DFT results

Task: estimate the HSE12 result for Ta2MnRu in Fm-3m.
Answer: elastic constant C44 133.3 GPa, VRH Poisson's ratio 0.273, polycrystalline longitudinal sound velocity 5.682 km s⁻¹, vt (polycrystal) 3.174 km s⁻¹ and θD from the mean sound velocity 427.5 K

Task: estimate the EAM (force field) result for CuAl4 in R-3m.
Answer: elastic constant C44 29.69 GPa, VRH Poisson's ratio 0.336, polycrystalline longitudinal sound velocity 5.960 km s⁻¹, vt (polycrystal) 2.961 km s⁻¹ and θD from the mean sound velocity 394.7 K

Q: What does r2SCAN+D3(BJ) give for Bi2Te3-type In2Te3 (+3% uniaxial strain along [11-20]) (remark: without LO-TO splitting)?
A: The highest phonon wavenumber at q = 0 (without LO–TO splitting) is 153 cm-1.

Q: What does DFT-HSE06 give for MgGa5 in R32?
A: The electronic density of states near the Fermi level (within about 0.2 eV) is 0.343 states/eV per atom.

Q: What does r2SCAN+rVV10 give for hexagonal CNb2Zn in P63/mmc, No. 194?
A: The E_f is -0.46 eV per atom.

Q: What does AM05 give for rhombohedral Co3GaMg2 in R-3m, No. 166?
A: The electronic density of states near the Fermi level (within about 0.2 eV) is 0.940 states/eV per atom, the electron spin polarization in an energy window around EF is -54.69 % and the largest local magnetic moment (spin contribution) is 1.320 Bohr magnetons.

Q: What does DFT-PBEsol give for tetragonal Co2NiW in P4/mmm, No. 123?
A: The volume is 11.3 Å^3/atom.

Q: What does DFT-HSE06 give for MgY2Ag in P4mm?
A: The electronic density of states near the Fermi level (within about 0.2 eV) is 1.093 states/eV per atom and the average vF is 3.054 10⁵ m/s.

Task: estimate the DFT-r2SCAN result for trigonal Al3As2P in P3m1, No. 156 (+1% uniaxial strain along [1-100]).
Answer: energy relative to the unstrained structure 0.851 meV per atom and σ (uniaxial, tension positive) 1.245 GPa

Task: estimate the DFT-r2SCAN result for half-Heusler BiNiY in F-43m, No. 216.
Answer: effective mass of electrons 0.71 mₑ

Task: estimate the DFT-r2SCAN result for ZrNi4Ag in F-43m (+1.2% biaxial strain in the (001) plane).
Answer: resistivity ρ at 300 K 12.9 μΩ·cm

Task: estimate the rVV10 result for monoclinic CdHgMg2Te4 in Pm, No. 6 (remark: doubtful: it includes the strain energy of another functional's geometry).
Answer: E_f -0.44 eV per atom

Q: What does HISS give for rhombohedral Bi4S3SeTe2 in R3m, No. 160?
A: The calculated smallest valence-to-conduction band gap at the same k-point is 0.722 eV.

Task: estimate the DFT (LDA) result for tetragonal AgCd2GaTe4 in I-42m, No. 121.
Answer: E_f -0.29 eV per atom

Task: estimate the DFT-PBEsol result for w-AlN (-2% uniaxial strain along [0001]).
Answer: energy relative to the unstrained structure 3.991 meV per atom and σ (uniaxial, tension positive) -5.908 GPa

Q: What does PET-MAD-S 1.6 (machine-learned potential) give for Ga3SbNAs3 in Amm2?
A: The bulk modulus B is 58 GPa.

Task: estimate the DFT-HSE06 result for hexagonal As2W in P-6m2, No. 187.
Answer: E_f -0.06 eV per atom

Task: estimate the WC result for Ba2Ca3Bi2O2 in P-4m2 (remark: doubtful: the cell and its end members may not have kept one structure).
Answer: excess enthalpy over a mechanical mixture of P4/mmm Ba5Bi2O2 and P4/mmm Ca5Bi2O2 54.60 meV per atom

Q: What does r2SCAN0 give for InGaSe2 in P-1?
A: The volume is 28.0 Å^3/atom.

Q: What does SevenNet-0+D3(BJ) (machine-learned potential) give for monoclinic Ga2In2S3Se in Cm, No. 8?
A: The E_f is -0.62 eV per atom.

Task: estimate the PET-MAD-S 1.6 (machine-learned potential) result for monoclinic Ca3P4Zn2 in C2/m, No. 12.
Answer: G_VRH 38.62 GPa, VRH-averaged elastic modulus E 95.83 GPa, VRH Poisson's ratio 0.241, polycrystalline longitudinal sound velocity 5.767 km s⁻¹, vt (polycrystal) 3.371 km s⁻¹ and θD from the mean sound velocity 407.6 K

Q: What does PET-OMAD-S (machine-learned potential) give for hexagonal AsGeK in P63mc, No. 186 (remark: without LO-TO splitting)?
A: The highest phonon wavenumber at q = 0 (without LO–TO splitting) is 256 cm-1.

Q: What does r2SCAN+SOC give for orthorhombic P3SbY4 in Cmmm, No. 65?
A: The volume is 24.6 Å^3/atom.

Task: estimate the DFT-PBEsol result for hexagonal AlC2Nb2Zr in P63/mmc, No. 194.
Answer: electronic density of states near the Fermi level (within about 0.4 eV) 0.301 states/eV per atom, G_VRH 131.7 GPa, VRH-averaged elastic modulus E 322.6 GPa, elastic constant C11 362.8 GPa, elastic constant C12 112.0 GPa and elastic constant C13 122.2 GPa

Q: What does DFT-HSE06 give for trigonal HfS2Se2Sn in P3m1, No. 156 (on the lattice of SnPtS2Se2)?
A: The calculated smallest valence-to-conduction band gap at the same k-point is 1.938 eV.

Q: What does r2SCAN+D3(BJ)+SOC give for Sb3InSe2S2Te2 in Cm (remark: doubtful: it includes the strain energy of another functional's geometry)?
A: The E_f is -0.34 eV per atom.

Q: What does LDA (VWN) give for trigonal LiScTe2 in P3m1, No. 156?
A: The calculated band gap is 0.57 eV.

Task: estimate the DFT-PBEsol result for monoclinic Cl3FN4Th4 in Cm, No. 8.
Answer: static dielectric constant κ 11.9

Q: What does PBEsol+D3 give for orthorhombic Hg3K3Rb3SeTe2 in Imm2, No. 44 (remark: doubtful: it includes the strain energy of another functional's geometry)?
A: The excess enthalpy over a mechanical mixture of F-43m RbKHgTe and F-43m RbKHgSe is -2.884 meV per atom.

Task: estimate the PET-OMat-S (machine-learned potential) result for CsCl-type CoSi in Pm-3m (+2.25% shear strain between [001] and [110]).
Answer: energy relative to the unstrained structure 1.359 meV per atom and shear stress τ 1.804 GPa

Task: estimate the DFT-HSE06 result for cubic AlPdRhZn in F-43m, No. 216.
Answer: E_f -0.95 eV per atom

Task: estimate the PET-MAD-S 1.6 (machine-learned potential) result for BaCaAg2P2 in P-3m1.
Answer: E_f -0.88 eV per atom